First-principles data

Q: What does LDA + Kubo-Greenwood on PBEsol geometries give for random substitution of silicon by carbon in Si2Ti in Fddd, No. 70 (concentration 9% on the silicon sublattice, 6.2 per 100 sites overall, frozen ions, orientationally averaged) (remark: not checked against measurements)?
A: The ρ_0 is 59.2 μΩ·cm and the residual resistivity per unit defect concentration is 9.6 μΩ cm per % of sites.

Q: What does LAK on r²SCAN geometries give for an O atom (bonded to 1 In, 2 Ga and 1 Zn; 3.12 Å from the defect) at an O vacancy holding one H (charge -1; as H on metal; the missing O was bonded to 1 In, 1 Ga and 1 Zn; nearest metals Zn at 1.5 Å, Ga at 2.0 Å, In at 2.8 Å, In at 3.2 Å and Ga at 3.3 Å) in a-InGaZnO4 cooled at a rate of 270 × 10¹² K/s (remark: such values missed their lab check; a learned potential made the glass; it may ionize in a larger cell; metals trap two of the electrons, and in HSE06 such forms are almost never as stable as charge +1; the sign means little, as η is near 1)?
A: The ¹⁷O quadrupolar coupling constant C_Q is 2.05 MHz.

Task: estimate the HSE06-D3(BJ)//r²SCAN+rVV10 with a ωB97M-V cluster correction result for the etch step (*Si)2(*SiCl)Si• + CH3F(g) → (*Si)2(*SiCl)SiF + CH3(g) (the dangling bond taking F from CH3F) on dimerized Si(100)-(2×1) with one terminal Si-Cl bond per dimer atom (supercell cross-section 1.18 nm²) (remark: not checked against measurements).
Answer: binding energy of the reactant to the surface (negative if bound) -0.20 eV, E_rxn (non-interacting products minus non-interacting reactants) -0.87 eV, final-state energy relative to the separated reactants (products still adsorbed) -0.98 eV and E_des of the gaseous product 0.10 eV

Task: estimate the r²SCAN+rVV10//rev-vdW-DF2 result for MoO(NH2)Cl2(ad) → MoO(NH)Cl2(ad) + H(ad) on β-Mo2N(001) (Mo/N-terminated) (remark: the same calculation in rev-vdW-DF2 missed its lab check).
Answer: activation energy from the adsorbed reactant 1.46 eV

Q: What does r²SCAN ΔSCF on r²SCAN+rVV10 geometries give for a C atom (in C4H12NSi; bonded to 3 H and Si; C-Si 1.84 Å) of the adsorbed product of the step SiMe2(NMe2)2 → SiMe2(NMe2)* + NMe2* on clean (0001) face of Al2O3 in the alpha phase (surface coverage 0.73 nm⁻²) (remark: its lab check passed, but had no case like this; the product may have lower forms)?
A: The C 1s core-level binding energy (CLBE, from the surface's pre-adsorption vacuum level, aligned to one measured peak) is 288.57 eV.

Task: estimate the rev-vdW-DF2//r²SCAN+rVV10 result for the reaction O-H* + SiMe2(nOct)(NMe2) → O-SiMe2(nOct)* + HNMe2 (SiMe2(nOct)(NMe2) = (dimethylamino)dimethyl(octyl)silane) on methyl-functionalized amorphous SiO2 (model of SiOCH) with 2.8 Si-CH3/nm² and 1.4 OH/nm² (simulation cell cross-section 2.90 nm²) (remark: r2SCAN+rVV10 missed its lab check on barriers; one patch of a glass that a learned potential made; the slab may have a lower form).
Answer: E_a from the adsorbed state 0.61 eV and energy of the transition state with respect to the separated reactants -0.40 eV

Q: What does rev-vdW-DF2 give for an adlayer of Cp on Mo(110) (1.12 nm² cell)?
A: The Φ at 0.9 adsorbates per nm² is 4.19 eV, the average QTAIM (Bader) charge per adsorbate at 0.9 nm⁻² is -0.94 e, the Φ at 1.8 adsorbates per nm² is 3.74 eV, the average QTAIM (Bader) charge per adsorbate at 1.8 nm⁻² is -1.03 e, the Φ at 2.7 adsorbates per nm² is 3.52 eV and the average QTAIM (Bader) charge per adsorbate at 2.7 nm⁻² is -1.16 e.

Q: What does rev-vdW-DF2 give for CH2C(N)CO(ads) on Cu(111)?
A: The net Bader charge of the adsorbate is -0.88 e, the ΔWF on adsorption, 0.9 nm² per adsorbate is 0.08 eV and the top harmonic vibrational frequency of the adsorbed species is 3165 cm^-1.